(001) alpha-cristobalite germania surface (space group P41212, tetragonal), film 11.0 angstroms in thickness by LDA => E_vac − E_VBM 8.09 eV
(010) GaScY2N4 surface (space group Cm, monoclinic), film 8.1 angstroms in thickness by PBEsol => E_vac − E_VBM 3.45 eV
(11-20) gallium(III) oxide surface (space group R-3, rhombohedral), film 5.1 angstroms in thickness by PBE+D3 => E_vac − E_VBM 7.18 eV
(001) rock-salt lead selenide surface (space group Fm-3m, cubic), film 12.2 angstroms in thickness by PBEsol => E_vac − E_VBM 4.45 eV
InN (space group F-43m), (110) surface, 7.1 Å film by r2SCAN => E_vac − E_VBM 5.46 eV
rutile HfO2 (space group P42/mnm), (001) surface, 4.8 Å film by HSE06@PBE => E_vac − E_VBM 5.89 eV
(11-20) wurtzite gallium phosphide surface, film 3.9 angstroms in thickness by PBE => E_vac − E_VBM 5.78 eV; vs experiment: GaP (F-43m): ionisation energy = 6.05 eV
(001) rock-salt barium selenide surface, film 6.6 angstroms in thickness by PBEsol => E_vac − E_VBM 4.20 eV; vs experiment: BaSe (cubic, Fm-3m): ionisation energy = 4.7 eV (298 K, photoelectric threshold)